DFT results

Compound & System & Theory & Remark & Result \\
\hline
bare TiN(100) & reaction 2 C8H17S* → C16H34S* + S* at a full inhibitor layer of 1-octanethiol (bound by OctSH → C8H17S* + ½ H2; 5.6 per nm²), 1.78 nm² cell & rev-vdW-DF2//r2SCAN+rVV10 & r2SCAN+rVV10 missed its lab check on layers' densities and losses; other bonds change too; the products may lie far above their lowest places & reaction energy (to the adsorbed products) 0.84 eV \\
methyl-terminated amorphous SiO$_{2}$ with residual OH (2.8 Si-CH$_{3}$ and 1.4 OH per nm²), a model of SiOCH & reaction O-H* + Cu(dmap)2 → O-Cu(dmap)* + Hdmap (Cu(dmap)2 = bis(1-dimethylamino-2-propoxo)copper), 1.45 nm² cell & r2SCAN+rVV10 & one patch of a glass that a learned potential made; the slab may have a lower form & length of the new Cu-O bond in the product 1.80 Å \\
a-HfO$_{2}$ with an OH site density of 6.7 sites/nm² & reaction C8H11O3Si* + H* → C8H12O3Si at a full inhibitor layer of trimethoxy(phenyl)silane (bound by SiPh(OMe)3 + H* → SiC8H11O2* + CH4O; 2.5 per nm²), 1.19 nm² cell & r2SCAN+rVV10 & this method missed its lab check on layers' densities and losses; one patch of a glass that a learned potential made & reaction energy (to the adsorbed products) 0.81 eV; reaction energy (to the separated products) 2.20 eV; desorption energy of the gaseous product 1.39 eV \\
(2×2)-O/Ru(0001) with 1/4 ML of O at hcp sites & reaction HfCp(NMe2)3 → Hf(NMe2)3* + C5H5* (HfCp(NMe2)3 = (cyclopentadienyl)tris(dimethylamido)hafnium), 1.01 nm² cell, gas at 10 Pa & transition-state theory on rev-vdW-DF2//r2SCAN+rVV10 & this method missed its lab check on sticking probabilities; crowded by its periodic images; from a constrained structure, not a true saddle; the adsorbed molecule has a nearly broken bond; the product can fall back, so it assumes a further step that takes 1 s; with estimated vibrations & log10 of the net rate per site in s⁻¹, ignoring competing reactions (150 °C) 4.1; log10 of the net rate per site in s⁻¹, ignoring competing reactions (250 °C) 3.8; log10 of the net rate per site in s⁻¹, ignoring competing reactions (350 °C) 0.6; log10 of the net rate per site in s⁻¹, ignoring competing reactions (450 °C) -2.0 \\